Computed values

[r2SCAN+D3(BJ)] tetragonal ZnAg2Sc(1 1 0) slab (P4mm, No. 99), film thickness 9.4 Å: electron work function = 3.90 eV
[PBEsol] tetragonal InLaO (P4/nmm, No. 129), neutral H_i defect, 24-site supercell, all Δμ = 0 relative to the elemental phases: formation energy = -0.14 eV
[r2SCAN+rVV10] monoclinic GaInS2(0 1 0) slab (P21/m, No. 11), film thickness 9.2 Å: surface energy per unit area = 0.40 J/m^2
[SCAN+rVV10] orthorhombic niobium subcarbide (Pnma, No. 62): average DOS within approximately ±0.4 eV of the Fermi level = 0.374 states/eV per atom
[PET-OMat-S (machine-learned potential)] rhombohedral AlMn3Sc2 (R-3m, No. 166), neutral V_Mn defect, 24-site supercell, all Δμ = 0 relative to the elemental phases: formation energy = 1.94 eV
[r²SCAN] orthorhombic GaSc3O (Pmmm, No. 47): average DOS within approximately ±0.4 eV of the Fermi level = 0.513 states/eV per atom, G_VRH = 35.32 GPa, E_Hill = 94.70 GPa, Poisson's ratio (Voigt–Reuss–Hill average) = 0.341, aggregate compressional wave velocity V_P = 5.787 km s⁻¹, S-wave velocity of the polycrystalline material = 2.845 km s⁻¹
[HSE06] BaZn2Al (R-3m), (11-20) surface, 4.4 Å film (remark: doubtful: it includes the strain energy of another functional's geometry): surface energy per unit area = 0.65 J/m^2
[PBEsol] tetragonal ZnIr3Fe2 (P4/mmm, No. 123): lattice parameter a = 2.678 Å, c lattice constant = 10.71 Å, D_calc = 16.28 g/cm3, mean nearest-neighbour distance = 2.561 Å, shortest nearest-neighbor distance = 2.523 Å
[MACE-MPA-0 (machine-learned potential)] SrLa2SnO6 (P21/c), In substituting for Sn, 1 in 4: substitutional energy = 0.47 eV
[optB86b-vdW+U] hexagonal ZnSnSeTe (P63mc, No. 186): hole effective mass m_h* harmonically averaged over directions = 0.199 mₑ
[BEEF-vdW] tetragonal Ga2NiRuLa (P4/nmm, No. 129), neutral Ru_Ga defect (5-fold site), 30-site supercell, all Δμ = 0 relative to the elemental phases (remark: doubtful: it includes the strain energy of another functional's geometry): formation energy = 1.60 eV
[PBEsol] BaScAs (P4/nmm), (101) surface, 11.9 Å film: electron work function = 2.30 eV
[PET-OMAD-S (machine-learned potential)] monoclinic W2Ta2Se7Te (Pm, No. 6), neutral Te_Ta defect (next to 6 Se), 24-site supercell, all Δμ = 0 relative to the elemental phases (remark: doubtful: it includes the strain energy of another functional's geometry): formation energy = 4.72 eV
[rev-vdW-DF2] orthorhombic AlAuCa (Pnma, No. 62): average DOS within approximately ±0.4 eV of the Fermi level = 0.442 states/eV per atom
[HSE12] trigonal AlNdSi2 (P-3m1, No. 164): calculated band-gap energy = 0.00 eV
[PBEsol+DMFT] monoclinic Ru3FeY2As2P2 (C2, No. 5): largest persistent d-electron local moment in the paramagnet = 0.280 μB, largest instantaneous d-shell moment m_inst = 1.698 μB, QP mass enhancement = 1.155